According to rev-vdW-DF2 on r2SCAN+rVV10 geometries, one H2O molecule in amorphous-phase GeO2 (at one cell's bottleneck, in a ring of 11 Ge and 11 O atoms, centred 2.18 Å from the nearest atom of the undisturbed glass, closest contact H to O 1.89 Å) (remark: not checked against measurements; a learned potential made the glass) has a barrier to permeation (highest point of the easiest path through the glass, relative to the free gas) of -0.07 eV and a barrier to diffusion (highest point of the easiest path through the glass, relative to the lowest site) of 0.74 eV.
According to rev-vdW-DF2 on r2SCAN+rVV10 geometries, one He atom in amorphous-phase Ta2O5 (at one cell's bottleneck, in a ring of 6 Ta and 6 O atoms, centred 1.73 Å from the nearest atom of the undisturbed glass, closest contact He to O 2.09 Å) (remark: not checked against measurements; a learned potential made the glass) has a barrier to permeation (highest point of the easiest path through the glass, relative to the free gas) of 0.90 eV and a barrier to diffusion (highest point of the easiest path through the glass, relative to the lowest site) of 0.91 eV.
According to r2SCAN on r2SCAN+rVV10 geometries, one Ne atom in amorphous-phase SnO2 (at one cell's bottleneck, in a ring of 5 Sn and 5 O atoms, centred 1.64 Å from the nearest atom of the undisturbed glass, closest contact Ne to O 2.19 Å) (remark: not checked against measurements; a learned potential made the glass) has a barrier to permeation (highest point of the easiest path through the glass, relative to the free gas) of 2.88 eV and a barrier to diffusion (highest point of the easiest path through the glass, relative to the lowest site) of 2.23 eV.